DFT results

At the DFT-PBEsol level, the NZnZr3(010) surface (space group #63) shows a surface energy of 1.80 J/m².
At the DFT-r2SCAN level, DyP (space group #225) shows a volume of 22.7 Å³ per atom.